Within HSE06 on r²SCAN geometries, an In atom (bonded to 5 O; 3.17 Å from the defect) at an O vacancy (charge 0; the missing O was bonded to 2 In, 1 Ga and 1 Zn; nearest metals In at 2.0 Å, In at 2.1 Å, Ga at 2.4 Å, Zn at 2.4 Å and In at 3.2 Å) in amorphous form of InGaZnO4 (remark: such values missed their lab check, which had only other elements; a learned potential made the glass) is found to have a C_Q(¹¹⁵In) of -231 MHz.